When a Zn atom (bonded to 4 O; 3.79 Å from the defect) at an O vacancy (charge 0; the missing O was bonded to 1 Ga and 2 Zn; nearest metals Ga at 1.5 Å, Zn at 1.6 Å, Zn at 2.6 Å, Ga at 2.9 Å and Zn at 3.7 Å) in amorphous oxide with a metal composition of In:Ga:Zn = 1:3:6 is calculated with r²SCAN (remark: not checked against measurements; a learned potential made the glass; includes a lasting rearrangement of the glass; with the core hole its sign may differ), the initial-state Zn 1s core-level shift (CLS) from the mean Zn binding energy in the defect-free film is 0.40 eV and the ΔEB(Zn 1s, initial state) with respect to the same site in the defect-free cell is -0.18 eV.